crystal & functional & remark & result \\
\hline
amorphous 79.8SiO$_2$·9.3Al$_2$O$_3$·10.9GeO$_2$ & r2SCAN with HSE06's shift & a learned potential made the glass & theoretical optical band gap (Tauc) 5.95 eV; real part of the refractive index at 633 nm 1.497 \\
a-Hf$_{0.62}$Zr$_{0.17}$La$_{0.13}$Y$_{0.08}$O$_{1.263}$N$_{0.421}$ & r2SCAN meta-GGA & a learned potential made the glass & static dielectric constant 25.2 \\
Co$_{60}$Ta$_{11}$Cr$_9$P$_{20}$ metallic glass & r2SCAN meta-GGA & a learned potential made the glass & density ρ 9.309 g/cm^3; mean number of nearest neighbours 12.0; avg. bond length 2.545 Å; energy of formation ΔE$_f$ -0.157 eV/atom \\
a-HfO$_{0.959}$N$_{0.694}$ & r2SCAN meta-GGA & a learned potential made the glass & static dielectric constant 24.2 \\
amorphous Hf50Sr35Al15 oxide & r2SCAN+rVV10 & a learned potential made the glass & density ρ 6.726 g/cm^3; modulus of elasticity in tension 96.6 GPa; average cation coordination number 5.98; avg. bond length 2.252 Å; energy of formation ΔE$_f$ -3.53 eV/atom \\
a-Ge$_{13}$Sb$_{15}$Te$_{48}$Se$_{24}$ & r2SCAN with HSE06's shift & a learned potential made the glass; this method failed a lab check: Tauc gap, between like materials & theoretical optical band gap (Tauc) 0.839 eV \\
amorphous 49.3Ta$_2$O$_5$·25.4HfO$_2$·25.4TiO$_2$ & r2SCAN with HSE06's shift & a learned potential made the glass & theoretical optical band gap (Tauc) 4.42 eV; real part of the refractive index at 633 nm 2.143 \\
a-Si$_{73}$H$_{27}$ (1.958 g/cm3) & r2SCAN+rVV10 & a learned potential made the glass & modulus of elasticity in tension 68.9 GPa; mean number of nearest neighbours 3.98; avg. bond length 2.348 Å; energy of formation ΔE$_f$ 0.208 eV/atom; calculated pressure 0.61 GPa \\
a-Ge$_{45}$As$_{22}$Se$_{33}$ & r2SCAN with HSE06's shift & a learned potential made the glass; this method failed a lab check: Tauc gap, between like materials & theoretical optical band gap (Tauc) 0.624 eV \\
amorphous Fe77P16Hf7 & r2SCAN meta-GGA & a learned potential made the glass & density ρ 8.004 g/cm^3; mean number of nearest neighbours 12.3; avg. bond length 2.610 Å; energy of formation ΔE$_f$ -0.139 eV/atom \\
a-Hf$_{0.51}$Zr$_{0.29}$Lu$_{0.12}$Si$_{0.08}$O$_{1.203}$N$_{0.491}$ & r2SCAN meta-GGA & a learned potential made the glass & static dielectric constant 23.2 \\
a-Si$_{31}$As$_{12}$Se$_{57}$ & r2SCAN+rVV10 & a learned potential made the glass & density ρ 3.451 g/cm^3; modulus of elasticity in tension 17.1 GPa; mean number of nearest neighbours 2.75; avg. bond length 2.323 Å; energy of formation ΔE$_f$ -0.302 eV/atom \\
amorphous 84Ta$_2$O$_5$·16La$_2$O$_3$ & r2SCAN with HSE06's shift & a learned potential made the glass & theoretical optical band gap (Tauc) 4.81 eV; real part of the refractive index at 633 nm 2.069 \\
amorphous 21.5TiO$_2$·6.2GeO$_2$·2.6La$_2$O$_3$·69.7TeO$_2$ & r2SCAN+rVV10 & a learned potential made the glass & density ρ 5.141 g/cm^3; modulus of elasticity in tension 52.4 GPa; average cation coordination number 4.53; avg. bond length 1.997 Å; energy of formation ΔE$_f$ -1.72 eV/atom \\
a-Ge$_{13}$Sb$_{46}$Se$_{41}$ & r2SCAN meta-GGA & a learned potential made the glass & static dielectric constant 30.3 \\
amorphous 59.3HfO$_2$·13.4La$_2$O$_3$·24.4SiO$_2$·2.9Ta$_2$O$_5$ & r2SCAN+rVV10 & a learned potential made the glass & density ρ 7.035 g/cm^3; modulus of elasticity in tension 101 GPa; average cation coordination number 5.94; avg. bond length 2.145 Å; energy of formation ΔE$_f$ -3.55 eV/atom \\
amorphous 44ZnO·34SnO$_2$·22MgO & r2SCAN+rVV10 & a learned potential made the glass & density ρ 5.579 g/cm^3; modulus of elasticity in tension 116 GPa; average cation coordination number 4.90; avg. bond length 2.031 Å; energy of formation ΔE$_f$ -1.91 eV/atom \\
amorphous 29.4Al$_2$O$_3$·29.4La$_2$O$_3$·41.3HfO$_2$ & r2SCAN meta-GGA & a learned potential made the glass & static dielectric constant 17.6 \\
Fe$_{70}$Ta$_6$Si$_8$B$_{16}$ metallic glass & r2SCAN meta-GGA & a learned potential made the glass & density ρ 8.003 g/cm^3; mean number of nearest neighbours 12.2; avg. bond length 2.519 Å; energy of formation ΔE$_f$ -0.0221 eV/atom \\
amorphous 52.7Ta$_2$O$_5$·30.5HfO$_2$·16.8SiO$_2$ & r2SCAN meta-GGA & a learned potential made the glass & static dielectric constant 17.6 \\
a-Sb$_{45}$Se$_{55}$ & r2SCAN with HSE06's shift & a learned potential made the glass; this method failed a lab check: Tauc gap, between like materials & theoretical optical band gap (Tauc) 1.12 eV \\
amorphous Ge47As14Sb8Te31 & r2SCAN meta-GGA & a learned potential made the glass & static dielectric constant 29.0 \\
amorphous 57SnO$_2$·27ZnO·16MgO & r2SCAN meta-GGA & a learned potential made the glass & static dielectric constant 14.3 \\
a-In$_{19}$Sb$_{27}$Se$_{54}$ & r2SCAN with HSE06's shift & a learned potential made the glass & real part of the refractive index at 1550 nm 3.689 \\
amorphous 60.2ZrO$_2$·16.9Al$_2$O$_3$·19.3HfO$_2$·3.6Nb$_2$O$_5$ & r2SCAN+rVV10 & a learned potential made the glass & density ρ 5.686 g/cm^3; modulus of elasticity in tension 141 GPa; average cation coordination number 6.00; avg. bond length 2.051 Å; energy of formation ΔE$_f$ -3.51 eV/atom \\
amorphous Hf59Al18Zr18Si5 oxide & r2SCAN with HSE06's shift & a learned potential made the glass & theoretical optical band gap (Tauc) 5.42 eV; real part of the refractive index at 633 nm 2.010 \\
amorphous Si55Al17Zr16Na12 oxide & r2SCAN meta-GGA & a learned potential made the glass & static dielectric constant 6.92 \\
amorphous Si70Ba20Y10 oxynitride with 16% N & r2SCAN+rVV10 & a learned potential made the glass & density ρ 3.562 g/cm^3; modulus of elasticity in tension 77.7 GPa; average cation coordination number 4.95; avg. bond length 2.107 Å; energy of formation ΔE$_f$ -2.83 eV/atom \\
a-Al$_{0.63}$Zr$_{0.37}$O$_{0.69}$N$_{0.663}$ & r2SCAN+rVV10 & a learned potential made the glass & density ρ 4.181 g/cm^3; modulus of elasticity in tension 171 GPa; average cation coordination number 4.78; avg. bond length 1.988 Å; energy of formation ΔE$_f$ -2.37 eV/atom \\
amorphous 60.5SiO$_2$·16.3B$_2$O$_3$·11.6BaO·11.6GeO$_2$ & r2SCAN+rVV10 & a learned potential made the glass & density ρ 2.724 g/cm^3; modulus of elasticity in tension 44.4 GPa; average cation coordination number 4.06; avg. bond length 1.808 Å; energy of formation ΔE$_f$ -2.75 eV/atom \\
amorphous B66Zn19Ba15 oxide & r2SCAN meta-GGA & a learned potential made the glass & static dielectric constant 7.64 \\
amorphous 25Al$_2$O$_3$·37.5HfO$_2$·37.5SiO$_2$ & r2SCAN with HSE06's shift & a learned potential made the glass & theoretical optical band gap (Tauc) 6.05 eV; real part of the refractive index at 633 nm 1.748 \\